{"compound": "NiPO3", "system": "sheet", "method": "DFT (r2SCAN)", "remark": "not the ground state", "maximum spin magnetic moment on a single atom [Bohr magnetons]": 1.657}
{"compound": "rock-salt LaBi", "method": "DFT (PBE)", "V/N [Å³/atom]": 37}
{"compound": "monoclinic ScVAlAs", "space_group": "Pm", "system": "+2.25% shear, axes [100] and [010]", "method": "DFT (PBEsol)", "average nearest-neighbor distance [Å]": 2.550, "minimum first-shell coordination distance d_min of V [Å]": 2.609, "maximum first-shell bond length around vanadium [Å]": 2.907}
{"compound": "ZrSSe", "system": "sheet", "method": "DFT (PBEsol)", "average nearest-neighbor distance [Å]": 2.580, "thickness excluding van der Waals radii [Å]": 3.219, "cell parameter a [Å]": 3.687, "b [Å]": 6.378, "mean distance d_avg of the 6 nearest atoms from the Zr site [Å]": 2.613}